First-principles data

We ran PBEsol on YLuO3 in R-3 (remark: doubtful) and found that its directionally averaged hole effective mass (harmonic mean) is 2.399 m_0.
We ran PBEsol on GaInSSe in Pmn2$_{1}$, No. 31 and found that its directionally averaged hole effective mass (harmonic mean) is 0.397 m_0, its arithmetic mean of the Voigt and Reuss shear moduli is 23.83 GPa, its Young's modulus E in the Hill approximation is 58.66 GPa, its ν$_{H}$ is 0.231 and its polycrystalline longitudinal elastic wave velocity v$_{l}$ is 3.538 km s⁻¹.
When TlSrO$_{2}$Br in P2$_{1}$/m, No. 11 is calculated with PBEsol+D3(BJ) (remark: doubtful), the directionally averaged hole effective mass (harmonic mean) is 3.718 m_0.
When YLa$_{3}$O$_{6}$ in Cm, No. 8 is calculated with LDA (remark: doubtful), the directionally averaged hole effective mass (harmonic mean) is 2.199 m_0.
When SrHBr2 in Pm is calculated with PBEsol, the directionally averaged hole effective mass (harmonic mean) is 3.810 m_0, the arithmetic mean of the Voigt and Reuss shear moduli is 11.48 GPa, the Young's modulus E in the Hill approximation is 29.46 GPa, the maximum zone-centre phonon frequency ω$_{max}$ of the modelled cell is 4035 1/cm, the ν$_{H}$ is 0.283 and the polycrystalline longitudinal elastic wave velocity v$_{l}$ is 3.051 km s⁻¹.
When Pt$_{2}$TeSCl$_{4}$ in P1, No. 1 is calculated with rev-vdW-DF2 (remark: doubtful: two programs disagree under rev-vdW-DF2), the directionally averaged hole effective mass (harmonic mean) is 1.032 m_0.
We ran r2SCAN on Zn$_{2}$Cd$_{3}$MgTe$_{5}$Se in Cm, No. 8 and found that its directionally averaged hole effective mass (harmonic mean) is 0.304 m_0 and its ΔE$_{mix}$ vs. Cm MgCd$_{3}$Zn$_{2}$Se$_{6}$ and Cm MgCd$_{3}$Zn$_{2}$Te$_{6}$ is 23.58 meV per atom.
We ran r2SCAN on PdPbF6 in R-3m (remark: doubtful) and found that its directionally averaged hole effective mass (harmonic mean) is 2.378 m_0.
When Si$_{5}$CGe$_{4}$ in I$\bar{4}$, No. 82 is calculated with PBEsol, the directionally averaged hole effective mass (harmonic mean) is 0.264 m_0.
When Ca$_{4}$N$_{2}$ClI in R$\bar{3}$m, No. 166 is calculated with PBEsol, the directionally averaged hole effective mass (harmonic mean) is 0.565 m_0, the arithmetic mean of the Voigt and Reuss shear moduli is 38.98 GPa, the Young's modulus E in the Hill approximation is 96.04 GPa, the c$_{11}$ is 127.8 GPa and the c$_{12}$ is 36.94 GPa.
We ran PBEsol on CsRbI2Cl12 in R-3m and found that its directionally averaged hole effective mass (harmonic mean) is 1.014 m_0, its arithmetic mean of the Voigt and Reuss shear moduli is 3.62 GPa, its Young's modulus E in the Hill approximation is 9.47 GPa, its c$_{11}$ is 10.97 GPa, its c$_{12}$ is 4.95 GPa and its c$_{13}$ is 4.98 GPa.
When a sheet of SnZnSSe in R3m (2 layers) is calculated with rev-vdW-DF2, the directionally averaged hole effective mass (harmonic mean) is 1.822 m_0.
We ran rev-vdW-DF2 on HgCaBr$_{2}$ in R$\bar{3}$m, No. 166 and found that its directionally averaged hole effective mass (harmonic mean) is 1.586 m_0.
When FeBi2F8 in C2/m is calculated with r2SCAN (remark: doubtful), the directionally averaged hole effective mass (harmonic mean) is 6.872 m_0.
We ran HSE06 on GaLiK$_{2}$P$_{2}$ in Ibam, No. 72 (remark: doubtful) and found that its directionally averaged hole effective mass (harmonic mean) is 0.812 m_0.
We ran LDA (VWN) on Te2Se in P63mc and found that its directionally averaged hole effective mass (harmonic mean) is 0.274 m_0.
We ran rev-vdW-DF2 on PtZr$_{2}$S$_{6}$ in C2/m, No. 12 (remark: doubtful) and found that its directionally averaged hole effective mass (harmonic mean) is 0.688 m_0.
When SnCdK$_{2}$S$_{4}$ in I$\bar{4}$2m, No. 121 is calculated with vdW-DF-cx, the directionally averaged hole effective mass (harmonic mean) is 1.155 m_0.
We ran r2SCAN on Hg3ZnS4 in Cm (remark: doubtful: the gap is so narrow that the bands may be inverted) and found that its directionally averaged hole effective mass (harmonic mean) is 0.121 m_0.
In experiments on Y2O3 (Ia-3), the shear modulus is 67 GPa and the Young's modulus is 175 GPa (298 K). When yttrium sesquioxide in C2/m, No. 12 is calculated with r2SCAN, the directionally averaged hole effective mass (harmonic mean) is 0.950 m_0, the arithmetic mean of the Voigt and Reuss shear moduli is 51.74 GPa, the Young's modulus E in the Hill approximation is 139.3 GPa, the c$_{11}$ is 261.6 GPa, the c$_{12}$ is 148.7 GPa and the c$_{13}$ is 100.6 GPa.
We ran r2SCAN on Cd$_{2}$RbCsP$_{2}$ in C2/m, No. 12 and found that its directionally averaged hole effective mass (harmonic mean) is 0.133 m_0.
When BaZnSe2 in P42/m is calculated with r2SCAN+SOC (remark: doubtful), the directionally averaged hole effective mass (harmonic mean) is 0.709 m_0.
When InAl4As3Sb2 in Imm2 is calculated with PBEsol, the directionally averaged hole effective mass (harmonic mean) is 0.167 m_0, the arithmetic mean of the Voigt and Reuss shear moduli is 31.59 GPa, the Young's modulus E in the Hill approximation is 80.75 GPa, the ν$_{H}$ is 0.278 and the empirically estimated Vickers hardness is 4.771 GPa.
We ran r2SCAN on GaYF$_{6}$ in Fm$\bar{3}$m, No. 225 (remark: doubtful) and found that its directionally averaged hole effective mass (harmonic mean) is 3.885 m_0.
When LaTl5S4 in C2/m is calculated with OFR2, the directionally averaged hole effective mass (harmonic mean) is 0.498 m_0.
We ran r2SCAN on bismuth selenide chloride in Pnma, No. 62 and found that its directionally averaged hole effective mass (harmonic mean) is 1.521 m_0.
We ran MS0 on strontium metavanadate in C2/m, No. 12 and found that its directionally averaged hole effective mass (harmonic mean) is 1.640 m_0.
When Al$_{3}$GaIn$_{2}$ScN$_{7}$ in Cm, No. 8 is calculated with r2SCAN, the directionally averaged hole effective mass (harmonic mean) is 0.918 m_0 and the ΔE$_{mix}$ vs. Cm ScGa$_{3}$Al$_{3}$N$_{7}$ and Cm ScIn$_{3}$Al$_{3}$N$_{7}$ is 4.129 meV per atom.
We ran LDA+U on ScInCrWO8 in P3m1 (remark: doubtful) and found that its directionally averaged hole effective mass (harmonic mean) is 1.427 m_0.
When Zn3CdHg2S6 in P1 is calculated with LDA, the directionally averaged hole effective mass (harmonic mean) is 0.228 m_0.
When AuBa$_{2}$P in R$\bar{3}$m, No. 166 is calculated with mBEEF (remark: doubtful), the directionally averaged hole effective mass (harmonic mean) is 1.471 m_0.
We ran PBEsol on CdCaSrP$_{2}$ in Cmc2$_{1}$, No. 36 and found that its directionally averaged hole effective mass (harmonic mean) is 0.311 m_0, its arithmetic mean of the Voigt and Reuss shear moduli is 32.98 GPa, its Young's modulus E in the Hill approximation is 81.27 GPa, its maximum zone-centre phonon frequency ω$_{max}$ of the modelled cell is 283.3 1/cm, its ν$_{H}$ is 0.232 and its polycrystalline longitudinal elastic wave velocity v$_{l}$ is 4.774 km s⁻¹.